## Lu2Sb2Zr (P4/nmm)
r2SCAN+rVV10 results
density: 8.88 g/cm³
energy above competing phases: 5 meV/atom
cohesive energy: 5.15 eV/atom
states at Fermi level: 0.48 per eV per atom